DFT results

| crystal | space group | functional | result |
|---|---|---|---|
| monoclinic PdAg2O2 | C2/m | r²SCAN | stiffness coefficient c44 20.0 GPa; stiffness coefficient c55 28.1 GPa; stiffness coefficient c66 6.4 GPa; stiffness coefficient c15 -33.9 GPa; stiffness coefficient c25 4.4 GPa; stiffness coefficient c35 -7.7 GPa |
| monoclinic Mg5AgS6 | C2/m | r²SCAN | stiffness coefficient c46 1.1 GPa |
| orthorhombic NiLa2Si3 | Fmmm | r²SCAN | stiffness coefficient c44 59.2 GPa; stiffness coefficient c55 69.1 GPa; stiffness coefficient c66 61.8 GPa |
| tetragonal Ir2NbTi5 | P-4m2 | r²SCAN | stiffness coefficient c11 292 GPa; stiffness coefficient c12 116 GPa; stiffness coefficient c13 142 GPa; stiffness coefficient c33 301 GPa; stiffness coefficient c44 40.3 GPa; stiffness coefficient c66 36.5 GPa |
| hexagonal Ta4GeB2As | P-6m2 | r²SCAN | stiffness coefficient c11 293 GPa; stiffness coefficient c12 156 GPa; stiffness coefficient c13 158 GPa; stiffness coefficient c33 346 GPa; stiffness coefficient c44 190 GPa |
| trigonal ordered LaAgGe0.5Si0.5 | P3m1 | r²SCAN | stiffness coefficient c11 157 GPa; stiffness coefficient c12 56.9 GPa; stiffness coefficient c13 49.5 GPa; stiffness coefficient c33 91.9 GPa; stiffness coefficient c44 43.4 GPa; stiffness coefficient c14 1.4 GPa |
| tetragonal BeAg3F5 | I4/mcm | r²SCAN | stiffness coefficient c11 90.6 GPa; stiffness coefficient c12 62.9 GPa; stiffness coefficient c13 63.2 GPa; stiffness coefficient c33 86.3 GPa; stiffness coefficient c44 16.6 GPa; stiffness coefficient c66 12.6 GPa |
| orthorhombic Ni4Ca4Ge3 | Cmcm | r²SCAN | stiffness coefficient c44 19.7 GPa; stiffness coefficient c55 53.7 GPa; stiffness coefficient c66 25.4 GPa |